DFT results

Q: What does r²SCAN give for Cd_i diffusion in hexagonal C2 Si1 Ti3 (space group P6_3/mmc)?
A: The Bader charge of Cd (at the transition state) is -0.67 e, the magnetic moment of Cd (at the transition state) is 0 μB, the relaxation volume (at the transition state) is 18.4 Å³, the shortest Cd-Si distance (at the transition state) is 2.42 Å and the shortest Cd-Ti distance (at the transition state) is 2.66 Å.

Q: What does r²SCAN give for Cd diffusing by the vacancy mechanism in cubic intermetallic RuAl (space group Pm-3m) (on Al's site, paired with a vacancy of Al) (remark: a structure wasn't relaxed in its final electronic state; in the lowest pair an atom of Ru has filled the Al vacancy and left its own site empty)?
A: The Bader charge of Cd (in the lowest state) is 0.14 e, the magnetic moment of Cd (in the lowest state) is 0 μB, the relaxation volume (in the lowest state) is 4.6 Å³, the shortest Cd-Ru distance (in the lowest state) is 2.62 Å and the shortest Cd-Al distance (in the lowest state) is 2.89 Å.

Task: estimate the r²SCAN result for Cd migration by the vacancy mechanism in TaB2 (space group P6/mmm) (on Ta's site, paired with a vacancy of Ta) (remark: a structure wasn't relaxed in its final electronic state).
Answer: Bader charge of Cd (in the lowest state) 0.90 e, magnetic moment of Cd (in the lowest state) 0 μB, relaxation volume (in the lowest state) 0.1 Å³, shortest Cd-B distance (in the lowest state) 2.47 Å and shortest Cd-Ta distance (in the lowest state) 3.09 Å

Task: estimate the r²SCAN result for Cd_i diffusion in orthorhombic nickel silicide Ni2Si (space group Pnma) (axes b < a < c).
Answer: Bader charge of Cd (at the transition state) 0.21 e, magnetic moment of Cd (at the transition state) 0 μB, relaxation volume (at the transition state) 30.8 Å³, shortest Cd-Ni distance (at the transition state) 2.32 Å and shortest Cd-Si distance (at the transition state) 2.36 Å